Simulation summary

We ran r2SCAN + SOC on Tl₃NbS₄ in I4̄3m, no. 217 and found that its energy separation of the spin-split valence bands is 0.00 meV, its linear spin-splitting coefficient for holes is 0.13 eV Å, its conduction-band spin-orbit splitting ΔSO is 0.25 eV and its conduction-band spin splitting Δc is 0.00 meV. When La₆In₅Bi in Immm, no. 71 is calculated with r2SCAN, the reflectance at a wavelength of 450 nm is 52 %, the reflectance at a wavelength of 550 nm is 58 %, the reflectance at a wavelength of 633 nm is 61 % and the reflectance at a wavelength of 650 nm is 60 %.